Compound & Space group & Case & Theory & Remark & Result & experiment \\
\hline
In2Ga2AlAs5 & I-4m2 & neutral As vacancy (next to 2 Ga and 2 In), 30-atom cell & DFT-PBEsol & - & computed widest band gap in the vicinity of the Fermi level 0.357 eV; computed ε(lowest unoccupied) − ε(highest occupied) 0.000 eV & - \\
Mg2TiO4 & P4122 & Zr substituting for Ti, 1 in 4 & DFT-PBEsol & - & computed widest band gap in the vicinity of the Fermi level 3.542 eV; computed ε(lowest unoccupied) − ε(highest occupied) 3.542 eV & - \\
BaZnO2 & Pnma & N-for-O substitution (N_O) (3-fold site), sublattice concentration 1/16 & DFT-HSE06 & doubtful & computed widest band gap in the vicinity of the Fermi level 1.943 eV & - \\
InSn2Br5 & Fmmm & Zn-for-In substitution (Zn_In), sublattice concentration 1/4 & DFT-HSE06 & doubtful: the cell's symmetry or starting geometry may have kept it from a lower structure & computed widest band gap in the vicinity of the Fermi level 1.271 eV; computed ε(lowest unoccupied) − ε(highest occupied) 1.271 eV & - \\
Cs2BrClF2 & I4mm & neutral Br vacancy (V_Br), 30-atom supercell & AM05 & - & computed widest band gap in the vicinity of the Fermi level 2.029 eV; computed ε(lowest unoccupied) − ε(highest occupied) 0.803 eV & - \\
Ca2RuAg3O6 & C2/m & Zn substituting for Ag (3-fold site), 1 in 9 & DFT-HSE06 & not the ground state; doubtful: the k-mesh, or the interpolation on it, may be too coarse & computed widest band gap in the vicinity of the Fermi level 0.877 eV; computed ε(lowest unoccupied) − ε(highest occupied) 0.071 eV & - \\
tialite (Al2TiO5) & - & Ru-for-Ti substitution (Ru_Ti), 16.7% Ru substitution & GW (G₀W₀@r2SCAN) & - & computed widest band gap in the vicinity of the Fermi level 2.222 eV; computed ε(lowest unoccupied) − ε(highest occupied) 2.222 eV & - \\
Rb2MgMnF6 & Fm-3m & Au-for-Mg substitution (Au_Mg), sublattice concentration 1/4 & DFT-PBEsol & - & computed widest band gap in the vicinity of the Fermi level 0.860 eV; computed ε(lowest unoccupied) − ε(highest occupied) 0.000 eV & - \\
MnHfAs2O8 & I-4m2 & neutral O vacancy (V_O) (2-fold site), 36-atom supercell & DSH & not the ground state & computed widest band gap in the vicinity of the Fermi level 5.440 eV; computed ε(lowest unoccupied) − ε(highest occupied) 5.440 eV; net μ_spin per cell 15 μB; largest on-site spin moment 4.552 μB & - \\
Bi3InO6 & R-3 & Tl-for-In substitution (Tl_In) (site 2 of 2), sublattice concentration 1/4 & MS1 & - & computed widest band gap in the vicinity of the Fermi level 2.117 eV; computed ε(lowest unoccupied) − ε(highest occupied) 2.117 eV & - \\
SiO2 & R-3 & - & r2SCAN+D3(BJ) & - & computed widest band gap in the vicinity of the Fermi level 6.397 eV; computed ε(lowest unoccupied) − ε(highest occupied) 6.397 eV & SiO2 (amorphous, fused silica): band gap 9.0 eV (298 K) \\
Bi4Ta2O11 & P-1 & - & ωB97X & - & computed widest band gap in the vicinity of the Fermi level 9.024 eV; computed ε(lowest unoccupied) − ε(highest occupied) 9.024 eV & - \\